* hexagonal CoRbBr₃ [P6₃/mmc]: r2SCAN+U+rVV10 mean net atomic charge of Rb from Bader analysis 0.87 e, mean net atomic charge of Co from Bader analysis 1.13 e, mean net atomic charge of Br from Bader analysis -0.67 e
* hexagonal Al₃Pd₂Sc₃ [P6̄2m]: r²SCAN mean net atomic charge of Sc from Bader analysis 1.54 e, mean net atomic charge of Pd from Bader analysis -1.89 e, mean net atomic charge of Al from Bader analysis -0.28 e
* cubic Cr₄MgSe₈ [F4̄3m]: r²SCAN mean net atomic charge of Mg from Bader analysis 1.64 e, mean net atomic charge of Cr from Bader analysis 1.25 e, mean net atomic charge of Se from Bader analysis -0.83 e
* orthorhombic Al₂Zr₃Sc [Pnma]: r²SCAN mean net atomic charge of Sc from Bader analysis 1.18 e, mean net atomic charge of Zr from Bader analysis 0.38 e, mean net atomic charge of Al from Bader analysis -1.15 e